Simulation summary

With DFT-r2SCAN, we obtain for As1 Ga2 In1 N2 [Imm2, no. 44] a formation energy of -0.2 eV/atom.

With DFT-r2SCAN, we obtain for Nb1 Sc1 Si4 Zr4 [P4/m, no. 83] a formation energy of -0.9 eV/atom.

With DFT-PBEsol, we obtain for Co5 Fe1 [P-62m, no. 189] a formation energy of 0.0 eV/atom.

Calculations on Cu1 Si1 Sr1 [P4/nmm, no. 129] with TPSS yield a formation energy of -0.3 eV/atom.

With WC, we obtain for Ge1 O1 Ru2 [R3m, no. 160] a formation energy of -0.2 eV/atom.

Calculations on CsAuS [Cmcm] with r²SCAN+D4 (remark: doubtful: it includes the strain energy of another functional's geometry) yield a formation energy of -0.9 eV/atom.

Calculations on As2 Ca1 Cs2 Mg1 [P-4m2, no. 115] with DFT-r2SCAN yield a formation energy of -0.9 eV/atom.

With optB88-vdW, we obtain for K2 S1 Sn1 Te2 [P3m1, no. 156] a formation energy of -0.7 eV/atom.

With DFT-PBEsol, we obtain for Ag2 Al1 Ga1 S4 [I-4, no. 82] a formation energy of -0.6 eV/atom.

Calculations on Rh1 Sr2 Zn1 [Amm2, no. 38] with DFT-HSE06 (remark: doubtful: it includes the strain energy of another functional's geometry) yield a formation energy of -0.3 eV/atom.

Calculations on B1 Cr2 Ga1 [P63/mmc, no. 194] with DFT-PBEsol yield a formation energy of -0.1 eV/atom.

With r²SCAN+rVV10+SOC, we obtain for Na2LiRhCl6 [R3] a formation energy of -1.6 eV/atom.

With DFT (LDA), we obtain for Pb3 S4 Sr1 [Pm-3m, no. 221] a formation energy of -1.1 eV/atom.

With DFT-HSE06, we obtain for ordered Sr0.5Ca0.5F2 [I41/amd, no. 141] a formation energy of -4.1 eV/atom.

With PET-OMat-S (machine-learned potential), we obtain for CaHgI2 [R-3m] a formation energy of -1.3 eV/atom.

With DFT-PBEsol, we obtain for As2 Ca1 Ru2 [I4/mmm, no. 139] a formation energy of -0.7 eV/atom.